Calculated properties

* ZrNbGa4 (#26): DFT (r2SCAN) volume 16.9 Å³/atom
* Ta2FeCoSiSb (#31), (010) surface, spin polarisation off: r2SCAN+rVV10 WF 4.36 eV